DFT results

When the TaN/o-Hf0.5Zr0.5O2/TaN stack in short circuit ((001)-oriented Pca2_1 film, Ta-terminated (111) electrodes) (8 cation planes thick, ordered alloy, rock-salt TaN strained to fit the film, abrupt single-domain model, polarization counted from cubic fluorite, with 1 O added for each outermost cation at its top interface, polarized toward the top interface, at the interface that the polarization points toward) is calculated with r²SCAN+rVV10 (remark: not checked against measurements; an electrode reconstructed; the film reconstructed here), the areal number density of film O to electrode Ta contacts is 29.0 per nm², the shortest O(film)–Ta(electrode) distance is 1.96 Å, the average O(film)–Ta(electrode) contact distance is 2.19 Å, the areal number density of film Zr to electrode Ta contacts is 15.1 per nm², the shortest Zr(film)–Ta(electrode) distance is 2.94 Å and the average Zr(film)–Ta(electrode) contact distance is 3.55 Å.